First-principles data

| Compound | Case | Method | Remark | Result |
|---|---|---|---|---|
| unsupported 10-cation-layer (111) slab cleaved from ferroelectric o-Hf0.5Zr0.5O2 (Pca21) | polar axis [001], Hf planes alternating with Zr planes, adsorbed F⁻ (positive face) and F on O sites (negative face), each at a coverage of 1 per 45 Å² | r2SCAN+rVV10 | not checked against measurements | average cation Bader charge in cation layer 1 (counted from the positive polar surface) 2.66 e; average cation Bader charge in cation layer 2 (counted from the positive polar surface) 2.67 e; average cation Bader charge in cation layer 3 (counted from the positive polar surface) 2.67 e; average cation Bader charge in cation layer 4 (counted from the positive polar surface) 2.67 e; average cation Bader charge in cation layer 5 (counted from the positive polar surface) 2.67 e; average cation Bader charge in cation layer 6 (counted from the positive polar surface) 2.67 e |
| unsupported orthorhombic SnO2(001) film (α-PbO2 type, Pbcn, 3 cation layers) | indexed with a = 4.7 Å, b = 5.7 Å, c = 5.2 Å, no adsorbates | r2SCAN+rVV10 | not checked against measurements | mean QTAIM charge of the cations in cation plane 1 from the surface (top and bottom averaged) 2.47 e; mean QTAIM charge of the cations in cation plane 2 from the surface (top and bottom averaged) 2.59 e |